compound & system & functional & remark & Bader charge of the reacting W atom at the transition state [e] & Bader charge of the reacting Ta atom at the transition state [e] & Bader charge of the reacting N atom at the transition state [e] \\
\hline
clean (110) facet of W & reaction Ta(NMe2)5 → Ta(NMe2)4* + NMe2* (Ta(NMe2)5 = pentakis(dimethylamido)tantalum) at a full inhibitor layer of butanethiol (bound by BuSH → C4H9* + S* + ½ H2; 2.7 per nm²), 1.48 nm² surface unit cell & r2SCAN+rVV10 & an unconfirmed saddle; the inhibitors move aside, over an unknown barrier & 0.38 & 2.54 & -1.15 \\